{"formula": "LuMoO4Cl", "sg": "P-1", "xc": "DFT-HSE06", "calculated direct band gap [eV]": 4.39}
{"formula": "Rb2Ba2BiI3", "sg": "R-3m", "xc": "DFT-HSE06", "calculated direct band gap [eV]": 1.76}
{"formula": "KMgSb", "sg": "P4/nmm", "xc": "r2SCANh", "calculated direct band gap [eV]": 2.15, "theoretical density [g/cm^3]": 3.22, "formation energy with respect to competing phases [meV per atom]": -126}
{"formula": "Cs2PdCl6", "sg": "Fm-3m", "xc": "DFT-HSE06", "calculated direct band gap [eV]": 2.60}
{"formula": "RbLiS2O7", "sg": "P1", "case": "spin-restricted", "xc": "DFT-r2SCAN", "calculated direct band gap [eV]": 6.43}
{"formula": "LiBe2(BO3)F2", "sg": "P1", "xc": "DFT-HSE06", "calculated direct band gap [eV]": 8.49}
{"formula": "Ba(BF4)2", "sg": "C2/m", "xc": "DFT-HSE06", "calculated direct band gap [eV]": 10.45, "theoretical density [g/cm^3]": 3.58, "formation energy with respect to competing phases [meV per atom]": -160}
{"formula": "BaIClF", "sg": "I4/mmm", "xc": "DFT-HSE06", "calculated direct band gap [eV]": 2.39}
{"formula": "Tl3TaSe4", "sg": "I-43m", "xc": "DFT-PBE", "calculated direct band gap [eV]": 2.26}
{"formula": "BiVO4", "sg": "P21/m", "case": "spin-restricted", "xc": "DFT-PBE", "calculated direct band gap [eV]": 2.17}
{"formula": "RbMn2AlO6", "sg": "P-31m", "xc": "DFT-HSE06", "calculated direct band gap [eV]": 4.23}
{"formula": "PbF2", "sg": "Fm-3m", "xc": "r2SCANh", "calculated direct band gap [eV]": 5.82, "theoretical density [g/cm^3]": 7.88, "measured": "band gap 5.0 eV (cubic), density 7.79 g/cm³ (fluorite, single crystal, 300 K, X-ray density)"}
{"formula": "RbVF6", "sg": "Fm-3m", "xc": "DFT-PBE", "calculated direct band gap [eV]": 3.33}
{"formula": "Ba4O(IO6)(OH)", "sg": "Amm2", "xc": "DFT-HSE06", "calculated direct band gap [eV]": 2.82}
{"formula": "Ga2Cr3O8", "sg": "P-1", "xc": "r2SCAN+U", "calculated direct band gap [eV]": 0.26}
{"formula": "SrAlSnH", "sg": "P3m1", "xc": "DFT-HSE06", "calculated direct band gap [eV]": 1.65}